Calculated properties

rhombohedral lithium nitrate (LiNO3) (R-3c) | r2SCAN, with a whole hole | cross-section at the first peak of the N K edge with a whole hole: 6.266 Mb | first peak of the N K edge with a whole hole: 404.6 eV | first inflection of the N K edge with a whole hole: 404.2 eV | tallest peak of the N K edge with a whole hole: 412.6 eV